Simulation summary

Crystal & Space group & Functional & Magnetic moment per atom [μB per atom] \\
\hline
LuSbO$_{4}$ & Cmmm & DFT (PBE) & 0.0 \\
KOs$_{2}$O$_{6}$H & C2 & r2SCAN+rVV10 & 0.0 \\
PCl$_{13}$ & I$\bar{4}$ & r2SCAN+D4 & 0.0 \\
Ag$_{3}$NaTe$_{2}$ & P321 & r2SCAN+rVV10 & 0.0 \\